First-principles data

Sb(N(CH3)2)3 + CH3 → Sb(CH3NCH2)(N(CH3)2)2 + CH4 (gas-phase abstraction) by ωB97X-D3(BJ) => Δ_rS(298 K, 1 bar) 5.7 J/(mol K), zero-point energy correction to the reaction enthalpy 3.1 kJ/mol
gas-phase reaction Pt(CH3)2(CO)2 + N2H4 → Pt(NH2NH)(CH3)(CO)2 + CH4 by PBE0-D3(BJ)//ωB97X-D3(BJ) (remark: the same calculation in ωB97M-V missed its lab check on transition metals' reaction enthalpies) => 298 K reaction enthalpy -24.4 kJ/mol
substitutional fluorine impurity (F_O) in amorphous In-Ga-Zn-O of composition In:Ga:Zn = 1:2:1, former O site (originally Ga/Ga/Zn/In neighbors at 1.95/1.98/2.03/2.16 Å), E_F at CB edge, vs. 1/2 F2 and 1/2 O2 by DD-PBE0 (remark: a learned potential made the glass; not checked against measurements; one site in one model) => E_form, charge state +1 -0.56 eV
hydrogenated amorphous silicon carbide (SiC:H) with 42% H (modelled as Si40C44H60), reaction Si-CH3 + CH3OH → Si-OCH3 + CH4 of one molecule with one Si-CH3 bond, at one 1.85 Å bond picked for a low transition state, with the attacked Si bonded to 4 C, and the leaving C to 3 H and 1 Si at angles of 105°, 111° and 116° to the bond by r2SCAN+rVV10 (remark: barely checked against measurements; the glass is a bond-switching model; probably about 0.2 eV too low, to judge by coupled cluster on molecules) => energy of the transition state with respect to the separated reactants (free molecule and glass) 1.60 eV, barrier to reaction from the molecule's energetically most favourable state beside the bond 1.50 eV
NH/TiN(111) (1 ML, bulk-continuation N sites), O atom (in C4H10AlO; bonded to C and Al; accepting an H bond from N) of the adsorbed product of the step N-H* + AlMe2(OiPr) → N-AlMe(OiPr)* + CH4, coverage 1.08 × 10¹⁴ cm⁻² by r2SCAN+rVV10 (remark: an idealized termination; the product may have lower forms) => d(O–C) 1.41 Å, d(O–Al) 1.76 Å, length of the hydrogen bond accepted from nitrogen, measured between H and the acceptor 1.74 Å, Δz above the uppermost heavy atom of the adsorbate-free surface 2.4 Å
4H-SiC, pair made of a magnesium-for-silicon substitution and hydrogen in an interstitial position (Mg_Si–H_i), most favourable atomic arrangement for each defect charge by HSE06 (remark: not checked against measurements) => (+/0) thermodynamic transition level above the valence band edge 0.28 eV, pressure derivative of the (+1/0) level position above the valence-band maximum 5 meV/GPa, pressure derivative of the (+1/0) level depth below the conduction-band minimum -2 meV/GPa
pre-reactive complex for gas-phase ligand exchange between Al(C2H5)3 and SiCl(CH3)3 to form Al(C2H5)2Cl and Si(CH2CH3)(CH3)3, spin-zero state by ωB97X-D3(BJ) => Si–C distance (bond formed in the reaction) 3.97 Å, Si-C Mayer bond order (bond formed by the reaction) 0.00
Si on Mo's site beside a vacancy of S in free-standing monolayer 2H-MoS2 by rev-vdW-DF2 => stable defect charge q (E_F = midgap) 0.00 e